Formula	Theory	Result
InAs/Al0.5Ga0.5As0.3125Sb0.6875 on GaSb(110)	HSE06+SOC	barrier height for electrons going from InAs to Al0.5Ga0.5As0.3125Sb0.6875 0.999 eV; barrier height for holes going from InAs to Al0.5Ga0.5As0.3125Sb0.6875 -0.326 eV; theoretical energy gap of InAs 0.253 eV; theoretical energy gap of Al0.5Ga0.5As0.3125Sb0.6875 0.927 eV
junction between β-(Al0.125Ga0.875)2O3 and β-AlIn0.5Ga0.5O3 on β-AlIn0.5Ga0.5O3(001)	a dielectric-dependent hybrid+SOC	barrier height for electrons going from β-(Al0.125Ga0.875)2O3 to β-AlIn0.5Ga0.5O3 0.0330 eV; theoretical energy gap of β-(Al0.125Ga0.875)2O3 5.05 eV; theoretical energy gap of β-AlIn0.5Ga0.5O3 5.13 eV
junction between AlAsSb (Sb fraction 0.6875) and AlAsSb (Sb fraction 0.3125) on AlAs0.3125Sb0.6875(001)	HSE06+SOC	barrier height for electrons going from AlAs0.3125Sb0.6875 to AlAs0.6875Sb0.3125 -0.262 eV; barrier height for holes going from AlAs0.3125Sb0.6875 to AlAs0.6875Sb0.3125 0.134 eV; theoretical energy gap of AlAs0.3125Sb0.6875 1.50 eV; theoretical energy gap of AlAs0.6875Sb0.3125 1.37 eV
CdS0.5Se0.25Te0.25/Zn0.625Mg0.375S0.1875Te0.8125 on CdSe(001)	HSE06+SOC	barrier height for electrons going from CdS0.5Se0.25Te0.25 to Zn0.625Mg0.375S0.1875Te0.8125 0.955 eV; barrier height for holes going from CdS0.5Se0.25Te0.25 to Zn0.625Mg0.375S0.1875Te0.8125 -0.241 eV; theoretical energy gap of CdS0.5Se0.25Te0.25 1.38 eV; theoretical energy gap of Zn0.625Mg0.375S0.1875Te0.8125 2.09 eV
junction between InGaAs (In fraction 0.625) and InAlAs (In fraction 0.5625) on In0.625Al0.375As(001)	HSE06+SOC	barrier height for electrons going from In0.625Ga0.375As to In0.5625Al0.4375As 0.512 eV; barrier height for holes going from In0.625Ga0.375As to In0.5625Al0.4375As 0.216 eV; theoretical energy gap of In0.625Ga0.375As 0.514 eV; theoretical energy gap of In0.5625Al0.4375As 1.24 eV
junction between ZnCdSe (Zn fraction 0.25) and ZnMgSe (Zn fraction 0.125) on Zn0.25Cd0.75Se(001)	HSE06+SOC	barrier height for electrons going from Zn0.25Cd0.75Se to Zn0.125Mg0.875Se 0.985 eV; barrier height for holes going from Zn0.25Cd0.75Se to Zn0.125Mg0.875Se 0.679 eV; theoretical energy gap of Zn0.25Cd0.75Se 1.54 eV; theoretical energy gap of Zn0.125Mg0.875Se 3.20 eV
junction between InGaP (In fraction 0.4375) and GaP on AlP(001)	HSE06+SOC	barrier height for electrons going from In0.4375Ga0.5625P to GaP 0.0358 eV; barrier height for holes going from In0.4375Ga0.5625P to GaP 0.146 eV; theoretical energy gap of In0.4375Ga0.5625P 1.97 eV; theoretical energy gap of GaP 2.15 eV
junction between GaN and InGaN (In fraction 0.25) on In0.25Ga0.75N(10−10)	HSE06+SOC	barrier height for electrons going from GaN to In0.25Ga0.75N -0.439 eV; theoretical energy gap of GaN 2.73 eV; theoretical energy gap of In0.25Ga0.75N 2.27 eV
junction between Si0.59375Ge0.3125Sn0.09375 and SiGe (Ge fraction 0.46875) on Si0.53125Ge0.46875(001)	HSE06+SOC	barrier height for electrons going from Si0.59375Ge0.3125Sn0.09375 to Si0.53125Ge0.46875 0.0381 eV; barrier height for holes going from Si0.59375Ge0.3125Sn0.09375 to Si0.53125Ge0.46875 0.143 eV; theoretical energy gap of Si0.59375Ge0.3125Sn0.09375 0.793 eV; theoretical energy gap of Si0.53125Ge0.46875 0.975 eV
GaAs/Al0.875Ga0.125As0.5P0.5 on GaAs(001)	HSE06+SOC	barrier height for electrons going from GaAs to Al0.875Ga0.125As0.5P0.5 -0.0634 eV; barrier height for holes going from GaAs to Al0.875Ga0.125As0.5P0.5 0.674 eV; theoretical energy gap of GaAs 1.30 eV; theoretical energy gap of Al0.875Ga0.125As0.5P0.5 1.91 eV
In0.875Al0.125P0.75Sb0.25/InAs on InAs(110)	HSE06+SOC	barrier height for electrons going from In0.875Al0.125P0.75Sb0.25 to InAs -0.452 eV; barrier height for holes going from In0.875Al0.125P0.75Sb0.25 to InAs 0.0334 eV; theoretical energy gap of In0.875Al0.125P0.75Sb0.25 0.718 eV; theoretical energy gap of InAs 0.300 eV
junction between GaAs and GaAsSb (Sb fraction 0.125) on In0.4Ga0.6As(001)	HSE06+SOC	barrier height for electrons going from GaAs to GaAs0.875Sb0.125 -0.0305 eV; barrier height for holes going from GaAs to GaAs0.875Sb0.125 -0.0917 eV; theoretical energy gap of GaAs 0.850 eV; theoretical energy gap of GaAs0.875Sb0.125 0.728 eV